Computed values

Crystal & System & Functional & Remark & Result \\
\hline
HF-dosed α-cristobalite SiO$_{2}$(101) (0.6 nm⁻² HF on a surface with 4.9 nm⁻² F) & recoil ejection of H from the surface, 1.63 nm² slab at 0 K, outermost H launched along the outward normal, 1 bond to substrate O & r²SCAN molecular dynamics & not checked against measurements & threshold recoil energy 6.41 eV; ratio of the threshold recoil energy to the frozen-atom removal energy 1.15 \\
bare monoclinic HfO2(001) & surface Hf atom (bonded to 5 O, and to N of the adsorbate; 0.6 Å below the adsorbate-free surface's top heavy atom; one of 2 alike) beside reacted Ta(NMe2)5 (split into C8H24N4Ta (on Hf and O) and C2H6N (on Hf)), coverage 0.95 per nm² & r²SCAN ΔSCF on r²SCAN+rVV10 geometries & its lab check passed, but had no case like this; the surface is metastable, as it has a lower form; includes a rearrangement of the slab; other products may be lower; less sure for a transition metal in a compound & core-level Hf 4f7/2 binding-energy shift (relative to the substrate's own line) -0.50 eV; initial-state part of the Hf 4f7/2 shift (relative to the substrate's own line) -0.50 eV; final-state (screening) part of the Hf 4f7/2 shift (relative to the substrate's own line) 0.00 eV \\